Computed values

compound, system, theory, net Bader charge of the reacting C atom at the saddle point [e], net Bader charge of the reacting H atom at the saddle point [e], net Bader charge of the reacting Si atom at the saddle point [e]
H-covered diamond(111), "reaction SiH3(g) + H* → SiH4(g) (abstraction by a radical) at a surface C atom, 0.88 nm² cell", r2SCAN+rVV10, -0.09, -0.46, 2.52